We ran r2SCAN on CaOs<sub>4</sub>Si<sub>2</sub> in #65 and found that its avg. Bader charge (Ca) is 1.40 e, its avg. Bader charge (Os) is -0.38 e and its avg. Bader charge (Si) is 0.06 e. We ran r2SCAN on LaEu<sub>2</sub>Pt<sub>3</sub>Pb<sub>3</sub> in #38 and found that its Eu quadrupolar coupling constant C<sub>Q</sub> (absolute value) is 68.3 MHz and its highest NQR transition frequency for Eu is 19.4 MHz.